Calculated properties

1. gas-phase ion-pair formation e⁻ + NiH(dmamp) → Ni(dmamp)⁺ + H⁻ + e⁻, dmamp: 1-dimethylamino-2-methyl-2-propoxo: r2SCAN-D4//ωB97X-D3(BJ) (remark: not checked against measurements) thermochemical threshold at 0 K 8.41 eV
2. a-In–Ga–Zn–O with cation ratio In:Ga:Zn = 1:2:1, Ga atom (bonded to 4 O; to 5 O without the defect; 3.73 Å from the defect) at interstitial H (charge -1; as a hydroxyl; nearest metals Zn at 2.5 Å, Ga at 2.5 Å, Ga at 2.6 Å, Zn at 2.9 Å and Ga at 3.1 Å): HSE06 on r2SCAN geometries (remark: such values missed their lab check; a learned potential made the glass; it may ionize in a larger cell; metals trap two of the electrons, and in HSE06 such forms are almost never as stable as charge +1; includes a lasting rearrangement of the glass) nuclear quadrupole coupling constant C_Q of ⁷¹Ga -17.9 MHz
3. 3C-SiC (space group F-43m), W on Si's site, 3C polytype, charge +1, spin 1/2, about D2d symmetry, nucleus: W with 4 C at 1.99 Å, part of the defect and with the most spin: DFT-HSE06 (remark: transition-metal guests' couplings missed their lab check; the orbital term is left out, and may be large; the isotropic part lacks core polarization; in a test radical the isotropic part was over 25% off the all-electron value) b(¹⁸³W) (hyperfine tensor with A∥ = a + 2b) -25.9 MHz
4. alpha-cristobalite SiO2 (101) surface carrying 4.9 × 10¹⁴ single silanols/cm², loss peak (mostly the bend of OH bonded to Hf and Si) in the infrared difference spectrum (after less before, reacting groups only, field normal to the surface, 20 cm-1 line width) of the step O-HfCl3* + H2Se → O-HfCl2(SeH)* + HCl (earlier: HfCl4 binds at O-H and loses Cl as HCl), lateral cell size 1.6 nm²: r2SCAN+rVV10 (remark: such values missed their lab check in r2SCAN+rVV10; the product may have lower forms) vibrational frequency in the harmonic approximation 1134 cm⁻¹
5. Au(111) (clean surface), ordered monolayer of the alcohol C10H5F17O (R-OH → RO* + ½ H2, R = 1H,1H,2H,2H-perfluorodecyl), surface density 3.43 molecules per nm², 1 in each cell: optB88-vdW on rev-vdW-DF2 geometries (remark: not checked against measurements; noisy by about 0.05 eV; without the herringbone reconstruction) work function Φ of the uncoated substrate 5.49 eV
6. AlSb (F-43m) with Zn on 6.25% of the Al sites (1.1×10²¹ cm⁻³), periodic array of neutral dopants, at the undoped r2SCAN+rVV10 lattice, no spin-orbit coupling: HSE06 on r2SCAN geometries (remark: not checked against measurements) host-core-aligned shift of the valence band maximum (VBM) with doping 0.148 eV, Bloch spectral weight of the VB edge 96 %, Zn-projected weight of the valence-band edge 2.1 %, ΔEC on doping (host-core aligned) 0.086 eV, Bloch character retained by the conduction band edge 99 %, Zn-projected weight of the conduction-band edge 1.9 %
7. reaction NiCp2* → Ni(Cp)* + (Cp)* on Ni/Si-terminated NiSi(111) precovered with 3.9 I per nm², simulation cell of 1.54 nm² in the surface plane: r2SCAN+rVV10//rev-vdW-DF2 (remark: the same calculation in rev-vdW-DF2 missed its lab check on clean surfaces' barriers; the layer rearranges into a higher form than its reference, and a lower one may exist; DFT didn't follow the whole path) forward activation barrier from the adsorbed reactant 1.27 eV
8. bare Ni(111), ordered monolayer of the phosphonic acid C10H6F17O3P (R-PO(OH)2 → RPO3H* + ½ H2, R = 1H,1H,2H,2H-perfluorodecyl): BEEF-vdW on rev-vdW-DF2 geometries (remark: this kind of calculation missed its lab check) coverage Γ of lowest E per molecule (tested at 2.4, 2.75 and 3.21) 3.21 molecules/nm²
9. alpha-Al2O3, Bi on Al's site, charge -1, spin 1/2, about C3 symmetry: r2SCAN on HSE06 geometries spin population summed over all Al atoms 0.05 electrons, spin population summed over all Bi atoms 0.49 electrons, spin population summed over all O atoms 0.46 electrons
10. InSb (F-43m) at a substitutional Ge doping level of 2.3×10²⁰ cm⁻³ (Sb-site dopant fraction x = 1.56%), ordered doping with neutral centers, lattice parameters constrained to undoped r2SCAN+rVV10 values, excluding spin-orbit coupling: LAK on r2SCAN geometries (remark: the same calculation in HSE06 missed its lab check) rigid-band blue shift of the absorption edge of the undoped host at the same hole density 0.270 eV, Drude effective mass for an equal density of holes in the rigid bands of the undoped host 0.371 m_e, bare plasma frequency ωp of the pristine host under rigid-band p-type doping to the same carrier density 0.916 eV
11. β-Si3N4(0001) surface with 6.0 NH2 and 6.0 NH groups per nm², surface N atom (bonded to H and Si, and to W of the adsorbate; accepting an H bond from N, donating an H bond to N; level with the adsorbate-free surface's top heavy atom) beside the adsorbed product of the step N-W(NtBu)2(NMe2)* + NH3 → N-W(NtBu)2(NH2)* + HNMe2 (earlier: W(NtBu)2(NMe2)2 binds at N-H and loses NMe2 as HNMe2), areal coverage of 0.67 per square nanometer: r2SCAN on r2SCAN+rVV10 geometries (remark: the product may have lower forms) Q_Bader of N (ground state) -1.72 e, final-state partial charge on N from Bader analysis, including the charge of the core hole -1.45 e
12. gas-phase ligand exchange Sn(N(CH3)2)4 + AlCl3 → Sn(N(CH3)2)3Cl + Al(N(CH3)2)Cl2: PW6B95-D3(BJ)//ωB97X-D3(BJ) (remark: not checked against measurements) molar reaction enthalpy ΔrH at T = 298 K -49.7 kJ mol⁻¹
13. a-In–Ga–Zn–O with cation ratio In:Ga:Zn = 4:2:3, O atom (bonded to 1 In and 2 Ga; 2.71 Å from the defect) at an O vacancy with one H 2.7 Å away (charge -1; as H on metal; the missing O was bonded to 1 In, 1 Ga and 1 Zn; the metals nearest to the vacant site are Zn at 1.8 Å, In at 1.8 Å, In at 2.8 Å, In at 2.9 Å and Ga at 3.1 Å): LAK on r2SCAN geometries (remark: such values missed their lab check; a learned potential made the glass; metals trap two of the electrons, and in HSE06 such forms are almost never as stable as charge +1) ¹⁷O quadrupolar coupling constant C_Q -4.04 MHz
14. anatase (TiO2), N-for-O substitution (N_O), spin magnetic moments of 1 and 2 μB in charge states +4 and +3, respectively, metastable in charge state +4: DD-r2SCAN (remark: it has rearranged away from the named sites; one charge is never the lowest (negative U); the host also self-traps holes; such values missed their lab check) vertical luminescence energy for valence-band hole capture, initial defect charge +3 0.08 eV
15. clean Ru(10-10) surface after uptake of 4.4 Cl atoms/nm², reaction 1/2 Cl2(g) → Cl(surface), lateral cell area of 0.92 nm²: RPBE//r2SCAN+rVV10 (remark: r2SCAN+rVV10 missed its lab check; its electronic state is in doubt; r2SCAN+rVV10's magnetism here may be an artefact) average ΔE of reaction over the coverage range from zero to the present coverage -2.22 eV, avg. reaction energy, initial coverage 2.2 nm⁻², final coverage as stated -2.22 eV
16. amorphous In-Zn oxide (In:Zn = 1:3), O atom (neighbours Zn at 1.92 Å (which has 4 O), Zn at 1.93 Å (4 O), Zn at 1.96 Å (3 O), Zn at 1.97 Å (4 O); 2.51 Å from the defect) at an O vacancy holding two H (charge 0; as two H on metals; the missing O was bonded to 1 In and 3 Zn; nearest metals In at 2.0 Å, Zn at 2.1 Å, Zn at 2.1 Å, Zn at 2.3 Å and In at 3.3 Å): LAK ΔSCF on r2SCAN geometries (remark: not checked against measurements; a learned potential made the glass) O 1s core-level binding energy shift relative to the O average in the defect-free film -0.44 eV